formula; symmetry; system; theory; density of states within about 0.4 eV of the Fermi level [states/eV per atom]
hexagonal Sc3PdGa5; P-62m; -; DFT-LDA; 0.308
monoclinic ZrTiSiGe; Pm; neutral Ti vacancy defect (7-fold site), 32-atom supercell; DFT (PBEsol); 0.445